Simulation summary

[r2SCAN] Heusler AlCrNi₂: electronic density of states near the Fermi level (within about 0.2 eV) = 0.816 states/eV per atom, ⟨vF⟩ = 3.114 10⁵ m/s, spin polarisation near the Fermi level = -9.54 %, max. atomic spin moment ms = 3.167 μ_B
[LDA] tetragonal iron manganese boride Fe₂MnB₂ in P4/mbm, No. 127: electronic density of states near the Fermi level (within about 0.2 eV) = 0.923 states/eV per atom, spin polarisation near the Fermi level = -1.69 %, VRH shear modulus G = 125.0 GPa, VRH-averaged elastic modulus E = 328.0 GPa, single-crystal elastic constant C11 = 451.8 GPa, single-crystal elastic constant C12 = 269.5 GPa
[PBEsol] tetragonal lead niobium tantalum oxide Pb₂NbTaO₆ in P4/mmm, No. 123, at 12 GPa: electronic density of states near the Fermi level (within about 0.2 eV) = 0.392 states/eV per atom
[PBEsol] rhombohedral tungsten zirconium molybdenum carbide WZr₂Mo₂C₅ in R3m, No. 160, cell parameters taken from WTi₂Mo₂C₅: electronic density of states near the Fermi level (within about 0.2 eV) = 0.477 states/eV per atom
[r2SCAN-L] La2PdAs2 in P63/mmc: electronic density of states near the Fermi level (within about 0.2 eV) = 0.175 states/eV per atom
[r2SCAN] trigonal Fe₂Co₃ intermetallic in P3m1, No. 156, -1% uniaxial deformation along [0001]: electronic density of states near the Fermi level (within about 0.2 eV) = 0.873 states/eV per atom, spin polarisation near the Fermi level = -71.37 %, max. atomic spin moment ms = 2.792 μ_B, E_strain = 1.400 meV/atom, tension-positive uniaxial stress = -3.213 GPa
[WC] tetragonal V₄Mn intermetallic in I4/m, No. 87: electronic density of states near the Fermi level (within about 0.2 eV) = 1.094 states/eV per atom
[PBEsol] monoclinic manganese iron boride MnFeB₈ in P2/m, No. 10: electronic density of states near the Fermi level (within about 0.2 eV) = 0.198 states/eV per atom, spin polarisation near the Fermi level = -9.94 %, VRH shear modulus G = 229.0 GPa, VRH-averaged elastic modulus E = 543.7 GPa, max. atomic spin moment ms = 0.501 μ_B, Poisson's ratio νH in the Hill approximation = 0.187